First-principles data

According to HSE, Ge on Ga's site next to a vacancy of Ga in wurtzite GaN (P63mc) (net spin 3 μB at charge +1 and 2 μB at charge 0) (remark: the spin is unsure) has a mass-weighted displacement ΔQ between the charge states (+1/0) of 1.80 amu^½ Å and a largest displacement of an atom between the charge states (+1/0) of 0.16 Å.

According to HISS, a Hf monovacancy in HfZrO4 (HZO) (Pc, No. 7) (total magnetic moment 0 μB for q = -2 and 1 μB for q = -3, metastable configuration at q = -3) (remark: one charge is never the lowest (negative U)) has a mass-weighted displacement ΔQ between the charge states (-2/-3) of 5.50 amu^½ Å and a largest displacement of an atom between the charge states (-2/-3) of 1.07 Å.

At the HSE level, an Ag-on-Zn substitution in sphalerite (zinc sulfide) (spin state with total moment 2 μB for defect charge +1 and 1 μB for defect charge 0) shows a mass-weighted displacement ΔQ between the charge states (+1/0) of 2.15 amu^½ Å and a largest displacement of an atom between the charge states (+1/0) of 0.09 Å.

According to HSE, the F-vacancy pair (F_{C}–V_{C}) in 4H-silicon carbide (hexagonal and quasi-cubic C sites, net spin 1 μB at charge +2 and 0 μB at charge +1, metastable configuration at charge +2) (remark: it has rearranged away from the named sites) has a mass-weighted displacement ΔQ between the charge states (+2/+1) of 2.03 amu^½ Å and a largest displacement of an atom between the charge states (+2/+1) of 0.23 Å.

At the HSE level, the C-H pair (C_{O}–H_{i}) in c-indium oxide (spin state with total moment 1 μB for defect charge +2 and 0 μB for defect charge +1) (remark: it has rearranged away from the named sites; one charge is never the lowest (negative U)) shows a mass-weighted displacement ΔQ between the charge states (+2/+1) of 2.68 amu^½ Å and a largest displacement of an atom between the charge states (+2/+1) of 0.18 Å.

According to HSE, N on O's site in HfO2 (Pca21) (on the O site with 3 Hf neighbours at a mean 2.10 Å, net spin 1 μB at charge +2 and 0 μB at charge +1, in a metastable form at charge +1) has a mass-weighted displacement ΔQ between the charge states (+2/+1) of 2.75 amu^½ Å and a largest displacement of an atom between the charge states (+2/+1) of 0.21 Å.

At the r²SCAN level, N on O's site in α-quartz GeO2 (P3121) (net spin 1 μB at charge +2 and 2 μB at charge +1, in a metastable form at charge +1) (remark: it has rearranged away from the named sites; the same atoms are lower as another defect) shows a mass-weighted displacement ΔQ between the charge states (+2/+1) of 7.56 amu^½ Å and a largest displacement of an atom between the charge states (+2/+1) of 0.41 Å.

According to DD-r2SCAN, interstitial Ru in zinc-blende GaAs (F-43m) (net spin 1 μB at charge +1 and 2 μB at charge 0) has a mass-weighted displacement ΔQ between the charge states (+1/0) of 2.91 amu^½ Å and a largest displacement of an atom between the charge states (+1/0) of 0.09 Å.